Calculated properties

1. monoclinic Zn$_{6}$WTeN$_{8}$ [Pm], +2.4% uniaxial strain along [001]: LAK strain energy E$_{s}$ 4.519 meV/atom, uniaxial stress σ (positive in tension) 4.828 GPa
2. tetragonal Ba$_{2}$ScTaO$_{6}$ [P4/mmm], -3.6% biaxial strain in the (001) plane, other dimensions held: DFT (r2SCAN) strain energy E$_{s}$ 54.02 meV/atom, average in-plane normal stress (+ tensile, − compressive) -18.94 GPa
3. Hg7SeSTe5 [Cm], +1.5% biaxial strain in the (001) plane: DFT (LDA) strain energy E$_{s}$ 3.358 meV/atom, average in-plane normal stress (+ tensile, − compressive) 1.144 GPa
4. orthorhombic NiWMo$_{2}$ [Cmm2], +0.8% uniaxial strain along [100]: EAM (force field) (remark: doubtful: it relaxed to a cell whose proportions differ from the given one's by over 8%) strain energy E$_{s}$ 0.875 meV/atom, uniaxial stress σ (positive in tension) 2.336 GPa
5. hexagonal TiCoSi [P$\bar{6}$2m], -1.5% biaxial strain in the (0001) plane: PET-OMat-S (machine-learned potential) strain energy E$_{s}$ 4.768 meV/atom, average in-plane normal stress (+ tensile, − compressive) -4.000 GPa
6. orthorhombic BAl$_{3}$As$_{4}$ [Amm2], +1.5% biaxial strain in the (100) plane: DFT-PBEsol strain energy E$_{s}$ 5.052 meV/atom, average in-plane normal stress (+ tensile, − compressive) 2.601 GPa
7. CeYCo6B4 [P6/mmm], -3% biaxial strain in the (0001) plane: DFT-PBEsol (remark: doubtful) strain energy E$_{s}$ 22.64 meV/atom
8. thortveitite-type Mg2As2O7 [C2/m], +3% biaxial strain in the (010) plane: PET-OMat-S (machine-learned potential) strain energy E$_{s}$ 11.39 meV/atom, average in-plane normal stress (+ tensile, − compressive) 4.875 GPa
9. Mn2Fe3Ni7 [Fmmm], +0.5% biaxial strain in the (001) plane: MACE-MPA-0 (machine-learned potential) strain energy E$_{s}$ 0.687 meV/atom, average in-plane normal stress (+ tensile, − compressive) 1.920 GPa
10. carbon, 2D sheet, -1.6% biaxial strain in its plane: SCAN strain energy E$_{s}$ 19.31 meV/atom, avg. in-plane σ$_{2D}$ (tension > 0) -7.526 N/m
11. trigonal magnesium phosphide [P$\bar{3}$m1], -1% biaxial strain in the (0001) plane: DFT-PBE (remark: doubtful: the cell isn't fully relaxed) strain energy E$_{s}$ 2.498 meV/atom, average in-plane normal stress (+ tensile, − compressive) -1.829 GPa
12. tetragonal Ca$_{2}$H$_{2}$ClBr [P4mm], -3% biaxial strain in the (001) plane, other dimensions held: r2SCAN+D3(BJ) strain energy E$_{s}$ 14.98 meV/atom, average in-plane normal stress (+ tensile, − compressive) -4.283 GPa
13. orthorhombic ordered Ta$_{0.25}$Nb$_{0.75}$O$_{2}$ [Cmmm], +0.5% uniaxial strain along [001]: SevenNet-0 (machine-learned potential) strain energy E$_{s}$ 0.124 meV/atom, uniaxial stress σ (positive in tension) 0.644 GPa
14. orthorhombic ordered In$_{0.5}$Ga$_{0.5}$P [Pmn2$_{1}$], +4.5% shear strain between [001] and [100]: DFT-PBEsol strain energy E$_{s}$ 4.621 meV/atom, shearing stress (τ) 1.452 GPa
15. orthorhombic CuCoPtNi [Pmmm], +1.5% biaxial strain in the (100) plane: EAM (force field) strain energy E$_{s}$ 2.341 meV/atom, average in-plane normal stress (+ tensile, − compressive) 2.047 GPa
16. tetragonal AuZn$_{2}$ [I4/mmm], +0.75% uniaxial strain along [110]: DFT-PBEsol (remark: doubtful) strain energy E$_{s}$ 0.284 meV/atom
17. rhombohedral ScZnInO$_{4}$ [R3m], +1.5% shear strain between [0001] and [11-20]: MACE-MPA-0 (machine-learned potential) strain energy E$_{s}$ 0.445 meV/atom, shearing stress (τ) 0.726 GPa
18. zinc-blende mercury selenide [F$\bar{4}$3m], +1.2% biaxial strain in the (001) plane: Stillinger-Weber (force field) strain energy E$_{s}$ 1.541 meV/atom, average in-plane normal stress (+ tensile, − compressive) 0.725 GPa
19. dhcp aluminum, +1% biaxial strain in the (0001) plane: EAM (force field) strain energy E$_{s}$ 1.044 meV/atom, average in-plane normal stress (+ tensile, − compressive) 1.023 GPa
20. trigonal Ba$_{2}$SrSi$_{6}$ [P$\bar{3}$m1], +1.5% biaxial strain in the (10-10) plane, other dimensions held: PET-OMAD-S (machine-learned potential) strain energy E$_{s}$ 3.809 meV/atom, average in-plane normal stress (+ tensile, − compressive) 1.694 GPa
21. monoclinic Ni$_{3}$Sn$_{4}$ [C2/m], +1.6% biaxial strain in the (010) plane, other dimensions held: PET-OMAD-S (machine-learned potential) strain energy E$_{s}$ 6.320 meV/atom, average in-plane normal stress (+ tensile, − compressive) 3.512 GPa
22. InGaSe2 [P3m1], +1.5% biaxial strain in the (0001) plane, other dimensions held: PBE+D3(BJ) strain energy E$_{s}$ 3.167 meV/atom, average in-plane normal stress (+ tensile, − compressive) 1.371 GPa
23. orthorhombic sodium nitrite [Imm2], -0.8% uniaxial strain along [001]: MACE-MPA-0+D3(BJ) (machine-learned potential) strain energy E$_{s}$ 0.188 meV/atom, uniaxial stress σ (positive in tension) -0.577 GPa
24. HfZrSe3Te, sheet, +0.5% biaxial strain in its plane: PET-OMAD-S (machine-learned potential) strain energy E$_{s}$ 0.383 meV/atom, avg. in-plane σ$_{2D}$ (tension > 0) 0.301 N/m
25. GaAlN2 [P3m1], -0.8% biaxial strain in the (11-20) plane: CHGNet 0.3.0 (machine-learned potential) strain energy E$_{s}$ 1.233 meV/atom, average in-plane normal stress (+ tensile, − compressive) -2.091 GPa
26. rhombohedral InBNSb [R3m], +0.75% uniaxial strain along [11-20]: SevenNet-l3i5 (machine-learned potential) strain energy E$_{s}$ 0.152 meV/atom, uniaxial stress σ (positive in tension) 0.354 GPa
27. tetragonal In$_{2}$AlP$_{2}$Sb [I$\bar{4}$m2], -0.75% biaxial strain in the (001) plane: DFT-PBE strain energy E$_{s}$ 0.847 meV/atom, average in-plane normal stress (+ tensile, − compressive) -0.643 GPa
28. orthorhombic ordered InP$_{0.4}$As$_{0.6}$ [Imm2], -1% biaxial strain in the (010) plane: DFT (r2SCAN) strain energy E$_{s}$ 2.056 meV/atom, average in-plane normal stress (+ tensile, − compressive) -1.220 GPa
29. orthorhombic Ca$_{5}$Ga$_{2}$As$_{6}$ [Pbam], +1.2% biaxial strain in the (100) plane: PET-OMAD-S (machine-learned potential) strain energy E$_{s}$ 2.400 meV/atom, average in-plane normal stress (+ tensile, − compressive) 1.372 GPa
30. SiGe [Cc], -3% biaxial strain in the (010) plane, other dimensions held: DFT-PBEsol (remark: doubtful) strain energy E$_{s}$ 25.95 meV/atom
31. monoclinic ordered Sn$_{0.375}$Ge$_{0.625}$ [Pm], +4.5% shear strain between [100] and [010]: DFT-PBEsol strain energy E$_{s}$ 5.489 meV/atom, shearing stress (τ) 1.484 GPa
32. monoclinic MgCdZnO$_{3}$ [P2$_{1}$], -3% biaxial strain in the (001) plane: MACE-MPA-0+D3(BJ) (machine-learned potential) strain energy E$_{s}$ 11.92 meV/atom, average in-plane normal stress (+ tensile, − compressive) -5.035 GPa